First-principles data

Crystal & Case & Functional & Remark & Result \\
\hline
unsupported 6-cation-layer ZrO$_2$ (101) slab cleaved from the tetragonal P42/nmc phase & indices referred to a 3.6 × 3.6 × 5.2 Å cell, clean surfaces, 1 Sr substituting for Zr and 1 O vacancy per 45 Å² surface cell, dopants in the top cation layer & LDA on r²SCAN+rVV10 geometries & not checked against measurements & solution energy (taking up rock-salt SrO and giving off monoclinic ZrO2) -1.770 eV per Sr; change on doping in the vacuum-level step (face near the dopants minus far face) -0.78 eV \\
a free-standing (100) film of 6 cation layers cut from polar orthorhombic (Pca21) Hf0.5Zr0.5O2 & polar axis c, Hf and Zr in alternate planes, 1×2 cell, bare, doped with 1 Sr for Hf and 1 O vacancy per 51 Å² cell, dopants in the second cation layer at the face with the lower vacuum level before doping & LDA on r²SCAN+rVV10 geometries & not checked against measurements; includes a lasting rearrangement of the host & solution energy (taking up rock-salt SrO and giving off monoclinic HfO2) 0.190 eV per Sr; change on doping in the vacuum-level step (face with the higher vacuum level before doping minus face with the lower vacuum level before doping) 0.33 eV \\